At the B2GP-PLYP-D3(BJ)//ωB97X-D3(BJ) level, the gas-phase ion-pair formation e⁻ + Si(NEt2) → Si⁻ + NEt2⁺ (rearranged) + e⁻ (remark: not checked against measurements) shows an E_th (thermochemical, 0 K) of 7.70 eV.
According to ωB97M-V//ωB97X-D3(BJ), the gas-phase electron-impact dissociative ionization HOCO + e⁻ → H⁺ + CO₂ + 2e⁻ (parent molecule: hydroxyformyl radical) (remark: not checked against measurements) has an E_th (thermochemical, 0 K) of 13.41 eV.
According to B2GP-PLYP-D3(BJ)//ωB97X-D3(BJ), the gas-phase dissociative ionization e⁻ + WO(NH2) → W(NH2)⁺ + O + 2 e⁻ (remark: not checked against measurements) has an E_th (thermochemical, 0 K) of 14.37 eV.
According to r²SCAN-D4//ωB97X-D3(BJ), the gas-phase dissociative electron attachment e⁻ + GeHMeCl → GeHMe⁻ + Cl (remark: not checked against measurements) has an E_th (thermochemical, 0 K) of 2.38 eV.
According to PBE0-D3(BJ)//ωB97X-D3(BJ), the gas-phase electron-impact dissociative ionization Si(NC₄H₈) + e⁻ → NC₄H₈⁺ (rearranged) + Si + 2e⁻ (ligand: pyrrolidino) (remark: not checked against measurements) has an E_th (thermochemical, 0 K) of 9.09 eV.
At the B2GP-PLYP-D3(BJ)//ωB97X-D3(BJ) level, the gas-phase dissociative electron attachment e⁻ + Zn(OH)(acac) → Zn(acac)⁻ + OH (acac: acetylacetonato) (remark: not checked against measurements) shows an E_th (thermochemical, 0 K) of 2.87 eV.
At the r²SCAN-D4//ωB97X-D3(BJ) level, the gas-phase dissociative ionization e⁻ + ZrCl3(OiPr) → ZrCl3⁺ + OiPr + 2 e⁻ (remark: not checked against measurements) shows an E_th (thermochemical, 0 K) of 12.72 eV.
At the ωB97M-V//ωB97X-D3(BJ) level, the gas-phase dissociative ionization e⁻ + SeHPh → SeH + Ph⁺ + 2 e⁻ (remark: not checked against measurements) shows an E_th (thermochemical, 0 K) of 11.21 eV.
According to CCSD(T)//ωB97X-D3(BJ), the gas-phase dissociative ionization e⁻ + WSF4 → WSF3⁺ + F + 2 e⁻ (remark: not checked against measurements) has an E_th (thermochemical, 0 K) of 13.36 eV.
At the B2GP-PLYP-D3(BJ)//ωB97X-D3(BJ) level, the gas-phase dissociative electron attachment e⁻ + AlCl(OEt) → Al(OEt) + Cl⁻ (remark: not checked against measurements) shows an E_th (thermochemical, 0 K) of -0.52 eV.
At the CCSD(T)//ωB97X-D3(BJ) level, the gas-phase dissociative electron attachment e⁻ + SiH(OMe)2 → SiH(OMe)⁻ + OCH3 (remark: not checked against measurements) shows an E_th (thermochemical, 0 K) of 2.98 eV.
According to ωB97M-V//ωB97X-D3(BJ), the gas-phase dissociative electron attachment e⁻ + ZnMe2(OMe2) → ZnMe(OMe2) + CH3⁻ (remark: not checked against measurements) has an E_th (thermochemical, 0 K) of 3.19 eV.
At the ωB97M-V//ωB97X-D3(BJ) level, the polar dissociation of an isolated InClI molecule to InI⁺ and Cl⁻ by electron impact (remark: not checked against measurements) shows an E_th (thermochemical, 0 K) of 7.21 eV.
According to B2GP-PLYP-D3(BJ)//ωB97X-D3(BJ), the gas-phase ion-pair formation e⁻ + SiF3(SMe) → SiF2(SMe)⁺ + F⁻ + e⁻ (remark: not checked against measurements) has an E_th (thermochemical, 0 K) of 10.94 eV.
At the r²SCAN-D4//ωB97X-D3(BJ) level, the reaction ZrF(OH)(g) + e⁻ → ZrF⁺(g) + OH(g) + 2e⁻ (remark: not checked against measurements; a ground state's spin is unsure) shows an E_th (thermochemical, 0 K) of 12.20 eV.
According to PBE0-D3(BJ)//ωB97X-D3(BJ), dissociative ionization of gas-phase GeBrI by electron impact to give GeI⁺ + Br + 2e⁻ (remark: not checked against measurements) has an E_th (thermochemical, 0 K) of 10.64 eV.
At the PBE0-D3(BJ)//ωB97X-D3(BJ) level, the gas-phase dissociative ionization e⁻ + GeHMe2Cl → GeMe2Cl + H⁺ + 2 e⁻ (remark: not checked against measurements) shows an E_th (thermochemical, 0 K) of 17.03 eV.
According to ωB97M-V//ωB97X-D3(BJ), dissociative electron capture by WBr to give W + Br⁻ in the gas phase (remark: not checked against measurements; a ground state's spin is unsure) has an E_th (thermochemical, 0 K) of 0.35 eV.
According to B2GP-PLYP-D3(BJ)//ωB97X-D3(BJ), the gas-phase dissociative ionization e⁻ + OsCp2 → OsCp + Cp⁺ + 2 e⁻ (remark: not checked against measurements; a structure keeps a stray imaginary mode) has an E_th (thermochemical, 0 K) of 15.12 eV.
At the PBE0-D3(BJ)//ωB97X-D3(BJ) level, the gas-phase dissociative ionization e⁻ + MnBr(CO) → MnBr + CO⁺ + 2 e⁻ (remark: not checked against measurements) shows an E_th (thermochemical, 0 K) of 14.72 eV.
According to ωB97M-V//ωB97X-D3(BJ), the gas-phase electron-impact dissociative ionization NbF₅(PH₃) + e⁻ → F⁺ + NbF₄(PH₃) + 2e⁻ (remark: not checked against measurements) has an E_th (thermochemical, 0 K) of 22.66 eV.
According to PBE0-D3(BJ)//ωB97X-D3(BJ), the gas-phase electron-impact dissociative ionization SbFBr₂ + e⁻ → Br⁺ + SbFBr + 2e⁻ (remark: not checked against measurements) has an E_th (thermochemical, 0 K) of 14.66 eV.
At the r²SCAN-D4//ωB97X-D3(BJ) level, the gas-phase dissociative electron attachment e⁻ + Ir(Me-amd)(CO) → Ir(CO) + Me-amd⁻ (Me-amd: N,N'-dimethylacetamidinato) (remark: not checked against measurements) shows an E_th (thermochemical, 0 K) of 1.92 eV.
At the r²SCAN-D4//ωB97X-D3(BJ) level, the gas-phase ion-pair formation e⁻ + RuI2(CO)2 → RuI2(CO)⁻ + CO⁺ + e⁻ (remark: not checked against measurements) shows an E_th (thermochemical, 0 K) of 12.72 eV.
At the PBE0-D3(BJ)//ωB97X-D3(BJ) level, the gas-phase dissociative electron attachment e⁻ + SiH3(NsBu2) → SiH2(NsBu2) + H⁻ (remark: not checked against measurements) shows an E_th (thermochemical, 0 K) of 2.97 eV.
At the CCSD(T)//ωB97X-D3(BJ) level, the dissociative attachment process e + SiOF → F⁻ + SiO in the gas phase (remark: not checked against measurements) shows an E_th (thermochemical, 0 K) of 0.20 eV.
According to ωB97M-V//ωB97X-D3(BJ), the gas-phase dissociative ionization e⁻ + CuCl(NMe3) → Cu(NMe3)⁺ + Cl + 2 e⁻ (remark: not checked against measurements) has an E_th (thermochemical, 0 K) of 10.50 eV.
At the ωB97M-V//ωB97X-D3(BJ) level, the gas-phase dissociative ionization e⁻ + SiH2FI → SiHFI + H⁺ + 2 e⁻ (remark: not checked against measurements) shows an E_th (thermochemical, 0 K) of 17.34 eV.
At the PBE0-D3(BJ)//ωB97X-D3(BJ) level, the gas-phase dissociative ionization e⁻ + YMe3 → YMe2 + CH3⁺ + 2 e⁻ (remark: not checked against measurements) shows an E_th (thermochemical, 0 K) of 12.68 eV.
According to ωB97M-V//ωB97X-D3(BJ), the gas-phase dissociative electron attachment e⁻ + ZnCl2(OMe2) → ZnCl(OMe2) + Cl⁻ (remark: not checked against measurements) has an E_th (thermochemical, 0 K) of 1.09 eV.
According to PBE0-D3(BJ)//ωB97X-D3(BJ), the gas-phase ion-pair formation e⁻ + SnPhCl3 → SnCl3⁻ + Ph⁺ + e⁻ (remark: not checked against measurements) has an E_th (thermochemical, 0 K) of 7.41 eV.
According to CCSD(T)//ωB97X-D3(BJ), the gas-phase electron-impact dissociative ionization InBr₃(C₂H₄) + e⁻ → C₂H₄⁺ + InBr₃ + 2e⁻ (remark: not checked against measurements) has an E_th (thermochemical, 0 K) of 10.97 eV.